Simulation summary

Q: What does PW6B95-D3(BJ)//ωB97X-D3(BJ) give for the reaction Ir(C5H5)(cod) + N2H4 → Ir(NH2NH)(cod) + C5H6 in the gas phase (cod: 1,5-cyclooctadiene) (remark: the same calculation in ωB97M-V missed its lab check on activation energies; the saddle lies below the separated products)?
A: The 298 K activation enthalpy for the singlet channel measured from the separated-reactant asymptote is 129.5 kJ/mol.

Q: What does PBE0-D3(BJ)//ωB97X-D3(BJ) give for the gas-phase formation of W(PH2)F5 and HF from WF6 and PH3 by protonolysis (remark: the same calculation in ωB97M-V missed its lab check on activation energies)?
A: The 298 K activation enthalpy for the singlet channel measured from the separated-reactant asymptote is 153.3 kJ/mol.

Task: estimate the ωB97M-V//ωB97X-D3(BJ) result for the gas-phase protolysis MoHCp2I + HI → MoCp2I2 + H2 (remark: this method missed its lab check on activation energies).
Answer: 298 K activation enthalpy for the singlet channel measured from the separated-reactant asymptote 100.2 kJ/mol

Task: estimate the PBE0-D3(BJ)//ωB97X-D3(BJ) result for the gas-phase formation of SiCl3SiF3 and HF from SiF4 and SiHCl3 by silylation (remark: not checked against measurements).
Answer: 298 K activation enthalpy for the singlet channel measured from the separated-reactant asymptote 287.2 kJ/mol

Q: What does r²SCAN-D4//ωB97X-D3(BJ) give for the gas-phase silylation Ni(dmap)2 + Si2H6 → Ni(SiH3)(dmap) + SiH3OCH(CH2N(CH3)2)(CH3) (dmap: 1-dimethylamino-2-propoxide) (remark: not checked against measurements; the saddle lies below the separated products; spin-contaminated)?
A: The 298 K activation enthalpy for the singlet channel measured from the separated-reactant asymptote is 60.7 kJ/mol.

Task: estimate the ωB97M-V//ωB97X-D3(BJ) result for the gas-phase formation of AlCl3 and HF from AlCl2F and HCl by protonolysis (remark: this method missed its lab check on activation energies; the saddle lies below the separated products).
Answer: 298 K activation enthalpy for the singlet channel measured from the separated-reactant asymptote -17.2 kJ/mol

Task: estimate the PW6B95-D3(BJ)//ωB97X-D3(BJ) (ωB97X-V for some structures) result for the gas-phase addition pathway from MoOCl3 + Si2H6 to Mo(SiH3O)(SiH3)Cl3 (remark: not checked against measurements).
Answer: ΔH‡ (298 K, doublet path, vs. separated reactants) 62.4 kJ/mol

Task: estimate the ωB97M-V//ωB97X-D3(BJ) result for the gas-phase reaction Ni(allyl)Cp + GeH4 → NiHCp + GeH3CH2CHCH2 (remark: not checked against measurements).
Answer: enthalpy barrier at 298 K with respect to the free reactants on the triplet potential energy surface 123.0 kJ/mol

Task: estimate the ωB97M-V//ωB97X-D3(BJ) result for the gas-phase oxidative addition Ru(dmbd)(CO)2 + HF → RuH(dmbd)F(CO)2 (dmbd: 2,3-dimethylbutadiene) (remark: this method missed its lab check on activation energies; part of the path wasn't followed, so the barrier may be higher).
Answer: 298 K activation enthalpy for the singlet channel measured from the separated-reactant asymptote 69.3 kJ/mol

Q: What does PBE0-D3(BJ)//ωB97X-D3(BJ) give for the gas-phase abstraction Nb(CH3)3Cl2 + CH3 → Nb(CH3)3Cl + CH3Cl (remark: the same calculation in ωB97M-V missed its lab check on activation energies)?
A: The ΔH‡ (298 K, doublet path, vs. separated reactants) is 45.9 kJ/mol.

Task: estimate the r²SCAN-D4//ωB97X-D3(BJ) result for the gas-phase protolysis Zn(C2H5)(NH2) + NH3 → Zn(NH2)2 + C2H6 (remark: the same calculation in ωB97M-V missed its lab check on activation energies).
Answer: 298 K activation enthalpy for the singlet channel measured from the separated-reactant asymptote 90.4 kJ/mol

Task: estimate the ωB97M-V//ωB97X-D3(BJ) result for the gas-phase formation of Ta(CH3)3ClI and HCl from Ta(CH3)3Cl2 and HI by protonolysis (remark: this method missed its lab check on activation energies).
Answer: 298 K activation enthalpy for the singlet channel measured from the separated-reactant asymptote 63.8 kJ/mol